First-principles data

1. CuInTe2 [I-42d], Sn on In's site: hybrid DFT (HSE06) (+/0) charge transition level above the VBM 0.67 eV, donor ionization energy (+/0) 0.35 eV, acceptor ionization energy (0/-) 0.97 eV, (0/-) charge transition level below the CBM 0.05 eV